DFT results

* GaN–amorphous Sr0.3Be0.7O interface: dielectric-dependent PBE0 (remark: a learned potential made the glass) calculated energy gap of the insulator 6.576 eV
* GaN–amorphous Ba0.6Al0.4O1.2 interface: dielectric-dependent PBE0 (remark: a learned potential made the glass) calculated energy gap of the insulator 5.360 eV
* GaSb–amorphous Al2O3 interface: dielectric-dependent PBE0 (remark: a learned potential made the glass; this method failed its lab check) calculated energy gap of the insulator 7.250 eV
* amorphous Ti0.8La0.2O1.9 on monolayer MoS2: dielectric-dependent PBE0 (remark: a learned potential made the glass; this method failed its lab check) calculated energy gap of the insulator 4.831 eV
* 4H-SiC–amorphous Si0.9Mg0.1O1.9 interface: dielectric-dependent PBE0 (remark: a learned potential made the glass) calculated energy gap of the insulator 8.869 eV
* GaN–amorphous Nb0.8B0.2O2.3 interface: dielectric-dependent PBE0 (remark: a learned potential made the glass) calculated energy gap of the insulator 5.127 eV
* GaN–amorphous Ta0.7La0.3O1.6N0.4 interface: dielectric-dependent PBE0 (remark: a learned potential made the glass) calculated energy gap of the insulator 4.247 eV
* Ga2AsP–amorphous Al2O3 interface: dielectric-dependent PBE0 (remark: a learned potential made the glass; this method failed its lab check) calculated energy gap of the insulator 7.250 eV